Calculated properties

[DFT-r2SCAN] Na4IrO5 (I4): bulk modulus = 50 GPa
[r2SCAN+rVV10] LaRh2As (Pnma): bulk modulus = 139 GPa